Computed values

With DFT (r2SCAN), we obtain for a phosphorus dopant on an oxygen site (PO) (next to 1 Te) in Bi6 O12 Te1 [R-3, #148] (1 in 24) a calculated E_LUMO − E_HOMO of 0.857 eV.

Calculations on C6 Cu1 Fe1 K2 N6 [P-1, #2] with hybrid DFT (HSE06) yield a calculated E_LUMO − E_HOMO of 3.370 eV and a largest atomic spin magnetic moment of 0.773 μ_B.

With BLYP, we obtain for Ga5N2PAs2 [Cm] a calculated E_LUMO − E_HOMO of 0.000 eV.

With DD-r2SCANH, we obtain for a phosphorus dopant on a sulfur site (PS) in Al2 Ba1 S2 Se2 [Cccm, #66] (1 in 8) a calculated E_LUMO − E_HOMO of 2.292 eV, a M_tot per cell of 1 μ_B and a largest atomic spin magnetic moment of 0.341 μ_B.

Calculations on Se substituting for Br in WCl3Br [C2/m] (1 in 6) with HSE06+D3(BJ) yield a calculated E_LUMO − E_HOMO of 0.793 eV and a largest atomic spin magnetic moment of 0.668 μ_B.

Calculations on As substituting for Se (next to 6 Pb) in MgPb5SSe5 [P2/m] (1 in 10) with DFT-PBEsol yield a calculated E_LUMO − E_HOMO of 0.000 eV.

With DFT-PBEsol, we obtain for As substituting for Se (site 2 of 2) in Zn6SSe2Te3 [P3m1] (25% As) a calculated E_LUMO − E_HOMO of 0.000 eV.

With HSE06+D3(BJ), we obtain for TiSn3S4Se4 [Pm] a calculated E_LUMO − E_HOMO of 0.192 eV and a calculated largest energy gap near the Fermi level of 0.217 eV.

Calculations on a neutral germanium self-interstitial (Ge_{i}) in Ge1 Si2 [Pm, #6] (24-atom cell) with GFN1-xTB (tight binding) yield a calculated E_LUMO − E_HOMO of 0.000 eV.

Calculations on a carbon dopant on a nitrogen site (CN) (site 2 of 6) in Al1 Ga2 N3 [P3m1, #156] (16.7% C) with hybrid DFT (HSE06) yield a calculated E_LUMO − E_HOMO of 0.000 eV.

Calculations on a neutral antimony vacancy (VSb) (site 2 of 4) in ordered Ga0.125Al0.875As0.5Sb0.5 [R3m, #160] (48-atom cell) with SOGGA yield a calculated E_LUMO − E_HOMO of 0.000 eV.

With hybrid DFT (HSE06), we obtain for Sb substituting for Hg in HgGaAlS3Se [P1] (1 in 5) a calculated E_LUMO − E_HOMO of 1.044 eV, a M_tot per cell of 1 μ_B and a largest atomic spin magnetic moment of 0.318 μ_B.

Calculations on a strontium dopant on an indium site (SrIn) in InSb-I (1 in 16) with DFT-PBEsol yield a calculated E_LUMO − E_HOMO of 0.000 eV.

Calculations on Bi substituting for Ni in La3NiAlS7 [P63] (1 in 4) with HSE12 (remark: not the ground state) yield a calculated E_LUMO − E_HOMO of 2.197 eV, a M_tot per cell of 5 μ_B and a largest atomic spin magnetic moment of 1.593 μ_B.

Calculations on an arsenic dopant on a tellurium site (AsTe) in Hg3 Se2 Te1 [Pmm2, #25] (1 in 4) with hybrid DFT (HSE06) yield a calculated E_LUMO − E_HOMO of 0.000 eV.

Calculations on ordered Sn0.3125Ge0.4375Si0.25 [P3m1, #156] with r2SCAN-L yield a calculated E_LUMO − E_HOMO of 0.000 eV.

With TM, we obtain for a cadmium dopant on a hafnium site (CdHf) in hafnon (HfSiO4) (1 in 6) a calculated E_LUMO − E_HOMO of 0.000 eV.

With DD-r2SCANH, we obtain for a gold dopant on a zirconium site (AuZr) in La2Zr2O7 pyrochlore (1 in 8) a calculated E_LUMO − E_HOMO of 2.525 eV, a M_tot per cell of 1 μ_B and a largest atomic spin magnetic moment of 0.388 μ_B.

With rev-vdW-DF2, we obtain for an aluminum dopant on a germanium site (AlGe) in chalcopyrite CdGeAs2 [I-42d, #122] (1 in 10) a calculated E_LUMO − E_HOMO of 0.000 eV.

With hybrid DFT (HSE06), we obtain for In substituting for Mo in Mo3Pt2N [P4132] (1 in 12) a calculated E_LUMO − E_HOMO of 0.000 eV.

With hybrid DFT (HSE06), we obtain for a lead dopant on a tin site (PbSn) in Ag2 S4 Sn1 Zn1 [I-4, #82] (1 in 4) a calculated E_LUMO − E_HOMO of 1.177 eV.

With OFR2, we obtain for a neutral antimony vacancy (VSb) (next to 1 Al, 2 Ga and 1 In) in ordered In0.25Ga0.5Al0.25Sb [Amm2, #38] (32-atom cell) a calculated E_LUMO − E_HOMO of 0.000 eV.

With optPBE-vdW, we obtain for a neutral hafnium self-interstitial (Hf_{i}) in ordered Hf0.5Zr0.5SnS4 [C2/m, #12] (24-atom cell) (remark: doubtful: a label or description may not fit the structure that was computed) a calculated E_LUMO − E_HOMO of 0.000 eV.

Calculations on a neutral yttrium-on-aluminum antisite (YAl) in Al1 N6 Sc4 Y1 [P3m1, #156] (48-atom cell) with DFT-PBEsol yield a calculated E_LUMO − E_HOMO of 0.000 eV.

With DFT (r2SCAN), we obtain for an iodine dopant on a tellurium site (ITe) (next to 2 Bi, 3 In and 1 Sb) in Bi1 In2 Sb1 Te4 [P2/m, #10] (1 in 16) a calculated E_LUMO − E_HOMO of 0.000 eV.

Calculations on a neutral tin vacancy (VSn) in Ag2 Sn1 Te3 [Cc, #9] (36-atom cell) with hybrid DFT (HSE06) (remark: doubtful: a missing or small moment may come from starting with too little spin, or none) yield a calculated E_LUMO − E_HOMO of 0.000 eV.

With DFT (LDA), we obtain for P substituting for S (site 1 of 2) in Pb7S3Se4 [C2/m] (1 in 9) a calculated E_LUMO − E_HOMO of 0.000 eV.

Calculations on a neutral In vacancy (site 6 of 7) in In7GaP7As [Pm] (32-atom cell) with hybrid DFT (HSE06) yield a calculated E_LUMO − E_HOMO of 0.000 eV.

Calculations on a gallium dopant on a mercury site (GaHg) (site 2 of 3) in ordered Cd0.2Hg0.6Zn0.2Te [C2, #5] (1 in 9) with DFT (LDA) yield a calculated E_LUMO − E_HOMO of 0.000 eV.

Calculations on a rhodium dopant on a germanium site (RhGe) in Cu2 Ge1 Te4 Zn1 [I-4, #82] (1 in 4) with hybrid DFT (HSE06) yield a calculated E_LUMO − E_HOMO of 0.000 eV.

Calculations on Bi substituting for Se (site 1 of 4) in Ti2Sn3S6Se4 [P3m1] (1 in 12) with HSE06+D3(BJ) yield a calculated E_LUMO − E_HOMO of 0.000 eV.

Calculations on an arsenic dopant on a selenium site (AsSe) in ordered PtS1.6Se0.4 [P-3m1, #164] (1 in 6) with HSE06+D3(BJ) yield a calculated E_LUMO − E_HOMO of 0.000 eV.